(111) face of silicon whose topmost atoms each carry a single hydrogen atom, surface Si atom (bonded to 3 Si, and to O of the adsorbate; level with the adsorbate-free surface's top heavy atom) beside reacted acetone (turned into C3H7O (with H from the slab, on Si)), 0.87 nm⁻² coverage; PBEsol ΔSCF on r2SCAN+rVV10 geometries (remark: other products may be lower); BE(Si 2p3/2) relative to E_vac of the surface prior to adsorption (single-line experimental calibration) 104.76 eV; Si 2p3/2 core-level shift with respect to the substrate line 0.63 eV
F-terminated amorphous SiO₂ (4.1 F nm⁻²), surface Si atom (bonded to 4 O, and to N of the adsorbate; 1.4 Å below the adsorbate-free surface's top heavy atom) beside intact adsorbed HNMe2, 0.69 nm⁻² coverage; HSE06 ΔSCF on r2SCAN+rVV10 geometries (remark: its lab check passed, but had no case like this; one small patch, and a learned potential made the glass; the surface is metastable, as it has a lower form); BE(Si 2p3/2) relative to E_vac of the surface prior to adsorption (single-line experimental calibration) 109.54 eV; Si 2p3/2 core-level shift with respect to the substrate line -0.03 eV